DFT results

Calculations on the band of the O-H stretch of OH bonded to Si (2 modes per cell) at the reacting site before the step Hf-O-H* + ZrCl4 → Hf-O-ZrCl3* + HCl (earlier: HfCl4 binds at O-H and loses Cl as HCl, then H2O replaces the grafted group's Cl with OH, releasing HCl (three times)) on α-cristobalite SiO2(101) surface with 4.9 single silanol groups per nm² (simulation cell of 1.6 nm²) with r2SCAN+rVV10 (remark: such values missed their lab check in r2SCAN+rVV10) yield a harmonic wave number of the lowest-energy mode in the band of 3777 cm⁻¹, a harmonic wave number of the uppermost mode in the band of 3795 cm⁻¹, a vibrational wavenumber (harmonic, probing field normal to the surface) of 3791 cm⁻¹ and an ω_harm (E ∥ surface) of 3784 cm⁻¹.
With r2SCAN+rVV10, we obtain for the band of the rock of CH3 bonded to Si (mixed with the wag of SiH2 bonded to C and Si; 2 modes per cell) at the reacting site after the step SiH3CH3(g) → SiH2CH3* + H* (at the two atoms of one dimer (bare Si and bare Si)) on silicon (001) (clean, 2x1 reconstruction) (simulation cell of 2.4 nm²) (remark: the product may have lower forms) a harmonic wave number of the lowest-energy mode in the band of 860 cm⁻¹, a harmonic wave number of the uppermost mode in the band of 880 cm⁻¹, a vibrational wavenumber (harmonic, probing field normal to the surface) of 860 cm⁻¹ and an ω_harm (E ∥ surface) of 865 cm⁻¹.
Calculations on the band of the antisymmetric deformation of CH3 bonded to C (2 modes per cell) at the reacting site after the step EtSH → SEt* + H* (EtSH dissociates at a bond to H) on clean Ru(0001) (simulation cell of 1.0 nm²) with r2SCAN+rVV10 (remark: such values missed their lab check in r2SCAN+rVV10; the product may have lower forms) yield a harmonic wave number of the lowest-energy mode in the band of 1468 cm⁻¹ and a harmonic wave number of the uppermost mode in the band of 1480 cm⁻¹.
With r2SCAN+rVV10, we obtain for the band of the bend of CH bonded to three C (mixed with the motion of the slab's own bonds; 32 modes per cell) on H/diamond(111) (one H on each outermost C) (simulation cell of 0.9 nm²) a harmonic wave number of the lowest-energy mode in the band of 1233 cm⁻¹ and a harmonic wave number of the uppermost mode in the band of 1315 cm⁻¹.
Calculations on the band of the symmetric N-H stretch of weakly hydrogen-bonded NH2 bonded to Si (9 modes per cell) on (0001) face of beta-Si3N4 carrying 6.0 NH2 sites and 6.0 NH sites per nm² (simulation cell of 1.5 nm²) with r2SCAN+rVV10 (remark: such values missed their lab check in r2SCAN+rVV10) yield a harmonic wave number of the lowest-energy mode in the band of 3495 cm⁻¹ and a harmonic wave number of the uppermost mode in the band of 3500 cm⁻¹.
Calculations on the band of the symmetric C-H stretch of CH2 bonded to C and N (2 modes per cell) at the reacting site after the step Ge-H* + Hf(NEtMe)4 → Ge-Hf(NEtMe)3* + HNEtMe on 2×1-reconstructed (100) face of germanium with one hydrogen atom chemisorbed on every dimer atom (simulation cell of 1.3 nm²) with r2SCAN+rVV10 (remark: the product may have lower forms) yield a harmonic wave number of the lowest-energy mode in the band of 2921 cm⁻¹ and a harmonic wave number of the uppermost mode in the band of 2927 cm⁻¹.
With r2SCAN+rVV10, we obtain for the band of the bend of OH bonded to Al (mixed with the torsion of OH2 bonded to Al; the higher in wavenumber of 2 such; 5 modes per cell) on AlN(0001) slab with its topmost Al atoms present as 75% Al–OH and 25% Al–H2O (simulation cell of 1.0 nm²) (remark: the slab has an unscreened polarization field; noisy force constants) a harmonic wave number of the lowest-energy mode in the band of 883 cm⁻¹ and a harmonic wave number of the uppermost mode in the band of 941 cm⁻¹.
Calculations on the band of the bend of OH bonded to two Zr (the lower in wavenumber of 2 such; 3 modes per cell) on hydroxylated (-111) face of monoclinic-phase ZrO2 with bridge-bonded OH at an areal density of 4.5 nm⁻² (simulation cell of 1.3 nm²) with r2SCAN+rVV10 (remark: such values missed their lab check in r2SCAN+rVV10) yield a harmonic wave number of the lowest-energy mode in the band of 709 cm⁻¹ and a harmonic wave number of the uppermost mode in the band of 713 cm⁻¹.